Simulation summary

We ran rev-vdW-DF2 on HCHO adsorbed on bare Co(0001) (coverage 1.19 per nm², intact) and found that its shortest bond from adsorbate C to surface Co is 1.97 Å.
When CH$_{3}$N(CH$_{2}$)CH$_{2}$CHN(CH$_{2}$)CH$_{3}$ adsorbed on CoSi(100) exposing both Co and Si atoms is calculated with rev-vdW-DF2, the shortest bond from adsorbate C to surface Co is 1.96 Å, the shortest bond from adsorbate N to surface Co is 2.02 Å, the shortest bond from adsorbate C to surface Si is 1.96 Å, the longest C-N bond length within the adsorbate is 1.50 Å and the C-C bond length within the adsorbate is 1.52 Å.